According to ωB97X-D3(BJ), gaseous TaClBr3⁺ (singlet, cation of: tribromochlorotantalum) has a Hirshfeld charge on Ta of 0.63 e, a Hirshfeld charge on Cl of 0.05 e and a Hirshfeld charge on each Br atom of 0.11 e. According to unimolecular rate theory on ωB97M-V//PBE0-D3(BJ), gaseous SiH3F (10 Pa partial pressure, N₂ buffer gas at 100 Pa) (remark: this method missed its lab check on main-group rates) has a log10 of the total first-order rate constant for one-step unimolecular decomposition, in s⁻¹, at 100 °C of -25.8, a log10 of the total first-order rate constant for one-step unimolecular decomposition, in s⁻¹, at 200 °C of -17.7, a log10 of the total first-order rate constant for one-step unimolecular decomposition, in s⁻¹, at 300 °C of -12.5, a log10 of the total first-order rate constant for one-step unimolecular decomposition, in s⁻¹, at 400 °C of -8.8 and a temperature at which the overall one-step unimolecular dissociation rate reaches 0.01 s⁻¹ of 745 °C.